crystal	case	method	remark	adsorption energy, defined as E(adsorbate/surface) − E(surface) − E(free adsorbate) [eV]
MeOH adsorbed on α-cristobalite SiO2(101) with 2.4 OSiMe3 and 2.4 OH per nm²	adsorbed without dissociation, 0.61/nm²	RPA@PBEsol//r2SCAN+rVV10	not checked against measurements; one of several forms of this termination	-0.59
WOCl4 adsorbed on bare Si(100), with buckled dimers (p(2×2))	coverage 0.85 per nm², intact	rev-vdW-DF2//r2SCAN+rVV10	the same calculation in r2SCAN+rVV10 missed its lab check; its spin isn't that in which it was relaxed; not fully relaxed; at best metastable, as a reacted form is lower in r2SCAN+rVV10	-1.97